Calculated properties

Sr$_{2}$Ru$_{3}$O$_{10}$ (10$\bar{1}$) [C2/m]/BaTiO$_{3}$ (100) [P4mm] junction | r2SCAN+rVV10 (remark: this method failed a lab check: work of separation) | work of separation W$_{sep}$: 1.73 J/m^2
TiSe (10$\bar{1}$0) [P6$_{3}$/mmc]/LiO (10$\bar{1}$2) [P6$_{3}$/mmc] junction | r2SCAN+rVV10 (remark: this method failed a lab check: work of separation) | work of separation W$_{sep}$: 3.80 J/m^2
SrIn$_{2}$P$_{2}$ (0001) [P6$_{3}$/mmc]/Ca$_{2}$PI (0001) [R$\bar{3}$m] junction, coincidence cell 2 | r2SCAN+rVV10 | work of separation W$_{sep}$: 0.569 J/m^2 | shortest interatomic distance across the interface: 2.88 angstrom | interface dipole Δ: 0.211 eV
orthorhombic lanthanum chromite (100)/orthorhombic BaSiN2(010) interface | r2SCAN+rVV10 | work of separation W$_{sep}$: 0.707 J/m^2 | shortest interatomic distance across the interface: 2.64 angstrom | interface dipole Δ: 1.84 eV
La$_{2}$SiO$_{5}$ (100) [P2$_{1}$/c]/CuInS$_{2}$ (101) [I$\bar{4}$2d] junction | r2SCAN+rVV10 | work of separation W$_{sep}$: 0.827 J/m^2 | shortest interatomic distance across the interface: 2.06 angstrom | interface dipole Δ: -1.44 eV
In (001) [I4/mmm]/NbSi$_{2}$ (10$\bar{1}$0) [P6$_{2}$22] junction | r2SCAN+rVV10 | work of separation W$_{sep}$: 1.99 J/m^2 | shortest interatomic distance across the interface: 2.90 angstrom | work function difference (In minus NbSi$_{2}$): 0.344 eV
PdSe$_{2}$ (001) [Pbca]/SrMg$_{2}$Bi$_{2}$ (0001) [P$\bar{3}$m1] junction | r2SCAN+rVV10 | work of separation W$_{sep}$: 0.582 J/m^2 | shortest interatomic distance across the interface: 2.65 angstrom | interface dipole Δ: 0.589 eV
P-6m2 InSe(0001) on F-43m CdS(111)A | r2SCAN+rVV10 | work of separation W$_{sep}$: 0.374 J/m^2 | shortest interatomic distance across the interface: 3.03 angstrom | interface dipole Δ: -0.378 eV
ZnGa$_{2}$O$_{4}$ (111) [Fd$\bar{3}$m]/Mg$_{3}$Nb$_{6}$O$_{11}$ (0001) [P$\bar{3}$m1] junction | r2SCAN+rVV10 | work of separation W$_{sep}$: 3.80 J/m^2 | shortest interatomic distance across the interface: 1.93 angstrom | interface dipole Δ: 0.152 eV
film of orthorhombic AlInN2 (010) [wurtzite (10-10)] on rhombohedral BaSnF6 (11-20) | r2SCAN+rVV10 | work of separation W$_{sep}$: 0.744 J/m^2 | shortest interatomic distance across the interface: 2.12 angstrom | interface dipole Δ: 0.184 eV
BiFeO$_{3}$ (11$\bar{2}$0) [R3c]/ZnAs (010) [Pbca] junction | r2SCAN+rVV10 | work of separation W$_{sep}$: 1.36 J/m^2 | shortest interatomic distance across the interface: 1.94 angstrom | interface dipole Δ: 0.502 eV
CuGaTe$_{2}$ (110) [I$\bar{4}$2d]/AgCuS (010) [Cmcm] junction | r2SCAN+rVV10 | work of separation W$_{sep}$: 0.477 J/m^2 | shortest interatomic distance across the interface: 2.29 angstrom | interface dipole Δ: -0.535 eV
Ru (10$\bar{1}$1) [P6$_{3}$/mmc]/Ba$_{2}$OTe (001) [P4/nmm] junction | r2SCAN+rVV10 (remark: this method failed a lab check: work of separation) | work of separation W$_{sep}$: 1.11 J/m^2
SrTe (100) [Fm$\bar{3}$m]/CdTe (100) [F$\bar{4}$3m] junction | r2SCAN+rVV10 | work of separation W$_{sep}$: 0.607 J/m^2 | shortest interatomic distance across the interface: 3.19 angstrom | interface dipole Δ: -1.17 eV
Ir (110) [Fm$\bar{3}$m]/Mg$_{2}$Si (110) [Fm$\bar{3}$m] junction, coincidence cell 2 | r2SCAN+rVV10 (remark: this method failed a lab check: work of separation) | work of separation W$_{sep}$: 4.03 J/m^2
W$_{2}$C (010) [Pbcn]/VRh$_{3}$ (111) [Pm$\bar{3}$m] junction | r2SCAN+rVV10 | work of separation W$_{sep}$: 5.30 J/m^2 | shortest interatomic distance across the interface: 2.05 angstrom | work function difference (W$_{2}$C minus VRh$_{3}$): -0.376 eV
ZnTiO$_{3}$ (0001) [R$\bar{3}$]/BeS (110) [F$\bar{4}$3m] junction | r2SCAN+rVV10 | work of separation W$_{sep}$: 0.429 J/m^2 | shortest interatomic distance across the interface: 2.45 angstrom | interface dipole Δ: 0.401 eV
P63/mmc CrSb(0001) on P63/mcm Mn5Ge3(0001) | r2SCAN+rVV10 | work of separation W$_{sep}$: 2.66 J/m^2 | shortest interatomic distance across the interface: 2.62 angstrom | work function difference (CrSb minus Mn$_{5}$Ge$_{3}$): -0.997 eV
SrCaGe (100) [Pnma]/Ba$_{5}$Ta$_{4}$O$_{15}$ (0001) [P$\bar{3}$m1] junction | r2SCAN+rVV10 | work of separation W$_{sep}$: 1.11 J/m^2 | shortest interatomic distance across the interface: 2.39 angstrom | interface dipole Δ: 0.644 eV
I4/mmm Bi2O2Se(103) on Imma MgB7(010) | r2SCAN+rVV10 | work of separation W$_{sep}$: 2.31 J/m^2 | shortest interatomic distance across the interface: 1.41 angstrom | interface dipole Δ: 0.697 eV
ZrO$_{2}$ (100) [Pca2$_{1}$]/ZrGeO$_{4}$ (001) [I4$_{1}$/a] junction | r2SCAN+rVV10 | work of separation W$_{sep}$: 3.08 J/m^2 | shortest interatomic distance across the interface: 2.14 angstrom | interface dipole Δ: 0.0593 eV
MoTe$_{2}$ (0001) [P6$_{3}$/mmc]/La$_{2}$O$_{3}$ (0001) [P$\bar{3}$m1] junction | r2SCAN+rVV10 | work of separation W$_{sep}$: 0.372 J/m^2 | shortest interatomic distance across the interface: 3.33 angstrom | interface dipole Δ: 0.0193 eV
PtTe (0001) [R$\bar{3}$m]/W (111) [Im$\bar{3}$m] junction | r2SCAN+rVV10 | work of separation W$_{sep}$: 2.16 J/m^2 | shortest interatomic distance across the interface: 2.61 angstrom | work function difference (PtTe minus W): 0.458 eV
YSi$_{2}$ (101) [I4$_{1}$/amd]/Pa (101) [I4/mmm] junction | r2SCAN+rVV10 | work of separation W$_{sep}$: 3.41 J/m^2 | shortest interatomic distance across the interface: 2.87 angstrom | work function difference (YSi$_{2}$ minus Pa): 1.17 eV
Cu$_{3}$TaTe$_{4}$ (100) [P$\bar{4}$3m]/Sr$_{3}$Sn$_{2}$O$_{7}$ (100) [Cmcm] junction | r2SCAN+rVV10 | work of separation W$_{sep}$: 0.859 J/m^2 | shortest interatomic distance across the interface: 1.85 angstrom | interface dipole Δ: 0.875 eV
W (100) [Pm$\bar{3}$n]/ScNi$_{2}$ (110) [Fd$\bar{3}$m] junction, coincidence cell 4 | r2SCAN+rVV10 | work of separation W$_{sep}$: 4.99 J/m^2 | shortest interatomic distance across the interface: 2.33 angstrom | work function difference (W minus ScNi$_{2}$): 0.955 eV
F-43m ZnSe(110) on Fm-3m LiBr(110), fit 3 | r2SCAN+rVV10 | work of separation W$_{sep}$: 0.668 J/m^2 | shortest interatomic distance across the interface: 2.57 angstrom | interface dipole Δ: 0.633 eV
Pm-3m HfIr3(111) on Pm-3m TaIr3(111) | r2SCAN+rVV10 | work of separation W$_{sep}$: 6.54 J/m^2 | shortest interatomic distance across the interface: 2.69 angstrom | work function difference (HfIr$_{3}$ minus TaIr$_{3}$): -0.481 eV
Pd$_{4}$S (001) [P$\bar{4}$2$_{1}$c]/ZnGa$_{2}$S$_{4}$ (100) [I$\bar{4}$] junction | r2SCAN+rVV10 (remark: this method failed a lab check: work of separation) | work of separation W$_{sep}$: 1.77 J/m^2
TaO$_{2}$ (100) [P4$_{2}$/mnm]/Zr$_{3}$Si (110) [P4$_{2}$/n] junction | r2SCAN+rVV10 | work of separation W$_{sep}$: 2.71 J/m^2 | shortest interatomic distance across the interface: 1.99 angstrom | work function difference (TaO$_{2}$ minus Zr$_{3}$Si): 1.50 eV
AlP (111)A [F$\bar{4}$3m]/CdCl$_{2}$ (0001) [R$\bar{3}$m] junction | r2SCAN+rVV10 | work of separation W$_{sep}$: 0.451 J/m^2 | shortest interatomic distance across the interface: 2.15 angstrom | interface dipole Δ: -0.483 eV
LaB$_{6}$ (111) [Pm$\bar{3}$m]/CoSi$_{2}$ (111) [Fm$\bar{3}$m] junction | r2SCAN+rVV10 | work of separation W$_{sep}$: 2.05 J/m^2 | shortest interatomic distance across the interface: 2.04 angstrom | work function difference (LaB$_{6}$ minus CoSi$_{2}$): -1.28 eV